Simulation summary

Task: estimate the MGGAC result for rhombohedral ordered Ba₀.₅Sr₀.₅Te (R3m, No. 160).
Answer: orientationally averaged effective hole mass (harmonic average) 0.484 m₀

Task: estimate the PBEsol result for monoclinic PbZnSr₂S₄ (P2/m, No. 10).
Answer: orientationally averaged effective hole mass (harmonic average) 0.652 m₀, isotropic shear modulus μ (Hill approximation) 23.64 GPa, VRH-averaged elastic modulus E 60.74 GPa, Poisson's ratio (Voigt–Reuss–Hill average) 0.285 and polycrystalline longitudinal sound velocity 3.964 km s⁻¹

Task: estimate the r2SCAN result for rhombohedral K₃SbTe₃ (R3m, No. 160).
Answer: orientationally averaged effective hole mass (harmonic average) 0.755 m₀

Task: estimate the r2SCAN result for rhombohedral BiScSr₂O₆ (R3̄, No. 148) (remark: doubtful).
Answer: orientationally averaged effective hole mass (harmonic average) 3.107 m₀